Calculated properties

Within ωB97X-D3(BJ), gaseous NbCl5(PMe3) (name: pentachloro(trimethylphosphine)niobium) is found to have a zero point energy (ZPE) of 3.351 eV.
Within ωB97X-D3(BJ), gaseous NbF4(OtBu)⁺ (doublet, in loosely held pieces, cation of: (tert-butoxo)tetrafluoroniobium) is found to have a zero point energy (ZPE) of 3.653 eV.
Within ωB97X-D3(BJ), gaseous CrCp(CO)2(NO) (name: dicarbonyl(cyclopentadienyl)(nitrosyl)chromium) is found to have a zero point energy (ZPE) of 3.056 eV.
gaseous Sb(NHMe)3⁺ (doublet, cation of: tris(methylamido)antimony) was studied in ωB97X-D3(BJ), where its zero point energy (ZPE) equals 4.379 eV.
Within ωB97X-D3(BJ), gaseous InMe2(iPr-amd) (name: (N,N'-diisopropylacetamidinato)dimethylindium) is found to have a zero point energy (ZPE) of 8.617 eV.
Within ωB97X-D3(BJ), gaseous Ti(OMe)3(OSiMe3)⁺ (doublet, cation of: trimethoxo(trimethylsiloxo)titanium) is found to have a zero point energy (ZPE) of 6.536 eV.
Within ωB97X-D3(BJ), gaseous SbCl2(NEtMe) (name: dichloro(ethylmethylamido)antimony) is found to have a zero point energy (ZPE) of 3.094 eV.